According to PBE, CuBiO2 (P4mm) (at 2 GPa) has a volume of 15 Å³/atom.
According to PBE, hexagonal Ag2Nb (P6422, no. 181) (4.5 GPa) has a density of states within about 0.2 eV of the Fermi level of 0.748 states/eV per atom.